DFT results

GaCr3Se5 (C2/m) by r2SCAN shifted to the HSE06 gap -> n (λ = 589 nm, E at 14° to a) 3.40, index of refraction for b-polarized light (589 nm) 3.85, RI at 589 nm (18° from the c axis) 3.75
LiCl3 (P21/m) by r2SCAN+rVV10 shifted to the HSE06 gap -> RI at 589 nm (23° from the c axis) 1.62, index of refraction for b-polarized light (589 nm) 1.67, n (λ = 589 nm, E at 39° to a) 2.10
Rb2CeCl6 (P-3m1) by r2SCAN+rVV10 shifted to the HSE06 gap -> ordinary refractive index at 589 nm 1.88, refractive index along the c axis at 589 nm 1.82
ZnSn3P4O14 (P21/c) by r2SCAN shifted to the HSE06 gap -> RI at 589 nm (6° from the c axis) 1.89, RI at 589 nm (almost normal to the bc plane) 2.10, index of refraction for b-polarized light (589 nm) 2.32
C5H3NI2 (Fmm2) by r2SCAN+rVV10 shifted to the HSE06 gap -> na(589 nm) 1.72, index of refraction for b-polarized light (589 nm) 2.26, refractive index along the c axis at 589 nm 2.07
C22H18 (P-1) by r2SCAN+rVV10 shifted to the HSE06 gap -> n (λ = 589 nm, E at 35° to a) 1.70, refractive index at 589 nm nearly normal to the ac plane 1.84, RI at 589 nm (20° from the c axis) 1.95
C17H15CdNO6 (C2/c) by r2SCAN+rVV10 shifted to the HSE06 gap -> n(589 nm, E ⊥ ab) 1.56, na(589 nm) 1.87, index of refraction for b-polarized light (589 nm) 1.99
Fe4OF7 (P21) by r2SCAN+U shifted to the HSE06 gap -> RI at 589 nm (35° from the c axis) 1.68, index of refraction for b-polarized light (589 nm) 1.73, n (λ = 589 nm, E at 26° to a) 1.89